When interstitial Br diffusion in cubic CoAl intermetallic (#221) (highest TS for 3D diffusion, Br coordination: 2 Co + 3 Al, off-lattice host Al) is calculated with DFT (r2SCAN) (remark: run without spin, though r2SCAN would give the crystal moments), the minimum Br-Co distance is 2.05 Å, the minimum Br-Al distance is 2.11 Å, the distance from Br to the nearest ideal Al lattice site (vacant) is 1.39 Å and the jump length of Br is 1.24 Å.